Calculated properties

When TiZr₂Mg₂ (I4/mmm) is calculated with r2SCAN meta-GGA, the formation energy is -0.01 eV atom⁻¹.
We ran r2SCAN meta-GGA on Ni₄LiO₅ (C2/m) and found that its formation energy is -1.30 eV atom⁻¹.
We ran HSE06 hybrid DFT on CaAl2Ge2O8 (P-3) and found that its formation energy is -2.54 eV atom⁻¹.
When ordered CuIn₀.₈₇₅Al₀.₁₂₅SeS (C2) is calculated with HSEsol, the formation energy is -0.65 eV atom⁻¹.
We ran r²SCAN+D4 on Nb₂ZrTe₆ (P3̄1m) (no spin) and found that its formation energy is -0.67 eV atom⁻¹.
When HgNi₂Pr₂ (Cmmm) is calculated with r2SCAN meta-GGA, the formation energy is -0.40 eV atom⁻¹.
We ran r2SCAN meta-GGA on Lu16HfZr15O56 (Cm) and found that its formation energy is -3.68 eV atom⁻¹.
We ran r2SCAN meta-GGA on Zr₅GeSb₃ (P6₃/mcm) and found that its formation energy is -0.89 eV atom⁻¹.
When ordered Cd₀.₇₅Zn₀.₂₅Te (I4̄2m) is calculated with r²SCAN+rVV10, the formation energy is -0.52 eV atom⁻¹.
When Ga₃Co₂Sc (Cmcm) is calculated with r²SCAN+rVV10, the formation energy is -0.36 eV atom⁻¹.
When Fe₂Hf₃Si₃ (Cmcm) is calculated with r2SCAN meta-GGA, the formation energy is -0.70 eV atom⁻¹.
When Ge₃As₂Se₆ (R3̄m) is calculated with optB86b-vdW, the formation energy is -0.19 eV atom⁻¹.
We ran HSEsol on K8Ag8Bi7GaCl40 (P-1) (no spin) and found that its formation energy is -1.22 eV atom⁻¹.
We ran r²SCAN+rVV10 on AuSiP (R3m) and found that its formation energy is -0.21 eV atom⁻¹.
We ran r2SCAN meta-GGA on Nb₂Ti₃Sr₄O₁₅ (R3̄m) and found that its formation energy is -3.30 eV atom⁻¹.
When Y₄GeTe₃ (Cmmm) is calculated with r²SCAN+rVV10, the formation energy is -1.54 eV atom⁻¹.